Calculated properties

MgSiO3 (R3c) (at 3 GPa) was studied in HSE06 hybrid DFT, where its calculated band gap equals 7.71 eV. Measurements on MgSiO3 (enstatite, Pbca) at ambient pressure find a band gap of 8.8 eV (300 K, normal-incidence specular reflectance).

rubidium indium oxide (RbInO₂) (R3̄m, rhombohedral) (+3% uniaxial strain along [0001], other dimensions held) was studied in DFT-LDA, where its calculated band gap equals 1.88 eV.